DFT results

manganese silicide (Mn7Si) (Fm-3m) was studied in TM (remark: doubtful), where its magnetic moment per atom equals 1.79 Bohr magnetons per atom. nickel vanadium tantalum oxide (Ni2VTaO6) (R3) was studied in r²SCAN+rVV10, where its magnetic moment per atom equals 0.20 Bohr magnetons per atom. the Cr-Au compound CrAu5 (Cmmm) was studied in TM, where its magnetic moment per atom equals 0.70 Bohr magnetons per atom. yttrium cobalt tungsten oxide (Y2CoWO6) (R-3) (AFM, alternating (0001) planes) was studied in r2SCAN meta-GGA, where its magnetic moment per atom equals 0.10 Bohr magnetons per atom. Within r2SCAN meta-GGA, RbIrSbO6 (P312) is found to have a magnetic moment per atom of 0.33 Bohr magnetons per atom. the Mn-Fe-Co-Pd compound MnFe2Co4Pd2 (P3m1) was studied in DFT (PBEsol), where its magnetic moment per atom equals 1.31 Bohr magnetons per atom. Hf6MnAs2 (P-62m) was studied in mBEEF (remark: doubtful), where its magnetic moment per atom equals 0.24 Bohr magnetons per atom. Within HSE06 hybrid DFT, tricobalt nitride (P6322) ((10-10)-plane biaxial strain: +0.8%) is found to have a magnetic moment per atom of 1.00 Bohr magnetons per atom. the Co-Ni-Cu compound CoNi2Cu5 (C2/m) was studied in DFT (PBEsol), where its magnetic moment per atom equals 0.29 Bohr magnetons per atom. C4H12Br4FeAs (F-43m) (at 3 GPa) was studied in mBEEF, where its magnetic moment per atom equals 0.23 Bohr magnetons per atom. CsCrSb2S7 (C2) was studied in DFT-LDA, where its magnetic moment per atom equals 0.27 Bohr magnetons per atom. lanthanum rhodium iron phosphide (La2Rh4FeP3) (P-4m2) was studied in revTPSS, where its magnetic moment per atom equals 0.30 Bohr magnetons per atom. Within rVV10, zirconium titanium vanadium sulfide (ZrTiVS6) (Cm) is found to have a magnetic moment per atom of 0.11 Bohr magnetons per atom. strontium cobalt oxide (Sr2Co3O5) (Cmmm) was studied in DFT (PBEsol), where its magnetic moment per atom equals 0.42 Bohr magnetons per atom. Within HSEsol, the Mn-Rh-Cu compound MnRh5Cu2 (I4/mmm) ((100)-plane biaxial strain: -0.8%) is found to have a magnetic moment per atom of 0.41 Bohr magnetons per atom. tantalum vanadium tin selenide (Ta2VSnSe8) (P3m1) (-2% strain applied along the [11-20] axis) was studied in r²SCAN+rVV10, where its magnetic moment per atom equals 0.10 Bohr magnetons per atom. Within r2SCAN meta-GGA, iron nickel platinum nitride (Fe6NiPtN2) (P4/mmm) (P4/mmm-type order, 67% pairs of dissimilar atoms) is found to have a magnetic moment per atom of 1.77 Bohr magnetons per atom. the Ti-Fe-Cd compound TiFe3Cd2 (P4/mmm) was studied in r2SCAN meta-GGA (remark: doubtful), where its magnetic moment per atom equals 1.13 Bohr magnetons per atom. zirconium nickel antimonide (ZrNi4Sb) (F-43m) was studied in HSE03, where its magnetic moment per atom equals 0.20 Bohr magnetons per atom. MoIrCo3Ni3 (P-4m2) was studied in r2SCAN meta-GGA, where its magnetic moment per atom equals 0.87 Bohr magnetons per atom. the Ti-Mo-Ru-Co compound Ti3MoRu3Co (P4mm) was studied in DFT-LDA, where its magnetic moment per atom equals 0.19 Bohr magnetons per atom. the Fe-Co-Pt-Ni compound FeCo2Pt4Ni (P2/m) was studied in DFT (PBEsol), where its magnetic moment per atom equals 1.08 Bohr magnetons per atom. Within DFT-LDA, aluminum vanadium oxide (AlVO3) (C2/m) (moments aligned ↑↑↓) is found to have a magnetic moment per atom of 0.12 Bohr magnetons per atom. Within r²SCAN+SOC, lithium barium chromium oxide (Li2BaCrO4) (I-42m) (udud magnetic order) is found to have a magnetic moment per atom of 0.00 Bohr magnetons per atom. the Co-Al compound Co7Al (Fm-3m) was studied in WC, where its magnetic moment per atom equals 1.27 Bohr magnetons per atom. the Cr-Cu compound CrCu5 (Cm) was studied in DFT (PBEsol), where its magnetic moment per atom equals 0.00 Bohr magnetons per atom. Within HSE06 hybrid DFT, EuZnSbF (P4/nmm) (+0.75% [001]/[100] shear strain) is found to have a magnetic moment per atom of 1.75 Bohr magnetons per atom. Within DFT-LDA, vanadium titanium tungsten sulfide (V2TiWS8) (Pmm2) is found to have a magnetic moment per atom of 0.09 Bohr magnetons per atom. Mn2IrCo2PtAl2 (Imma) was studied in DFT (PBEsol), where its magnetic moment per atom equals 1.14 Bohr magnetons per atom. Ag2FeCuP2O8 (P-4) was studied in DFT-LDA, where its magnetic moment per atom equals 0.32 Bohr magnetons per atom. Within HISS, MnIr3 (Cmcm) is found to have a magnetic moment per atom of 0.00 Bohr magnetons per atom. Cs2FeBrF6 (I4/mmm) (AFM, alternating (110) planes) was studied in mTASK, where its magnetic moment per atom equals 0.00 Bohr magnetons per atom.